Computed values

NiZr2AsP(11-20) (P63/mmc, #194), 7.6-Å-thick slab
functional: HSE06
density of states N(E) averaged over approximately EF ± 0.2 eV: 0.443 states/eV per atom

Sr4YPt4 (C2/m)
functional: SG4
density of states N(E) averaged over approximately EF ± 0.4 eV: 0.452 states/eV per atom

InAsO4 (Cmcm, #63)
functional: HSE06
calculated largest energy gap near the Fermi level: 3.519 eV
calculated occupied-unoccupied gap: 3.519 eV

In2Sc6O (Fm-3m, #225), neutral vacant scandium site (Va_Sc), 36 atoms per supercell
functional: HSE06
density of states N(E) averaged over approximately EF ± 0.4 eV: 0.806 states/eV per atom